La4PNS2 (space group P2/m)
functional: r2SCAN
N_5d(E_F) of La in states/(eV·La atom): 0.52
N_4f(E_F) of La in states/(eV·La atom): 0.083
N_3p(E_F) of P in states/(eV·P atom): 0.070
N_2p(E_F) of N in states/(eV·N atom): 0.042
N_3p(E_F) of S in states/(eV·S atom): 0.054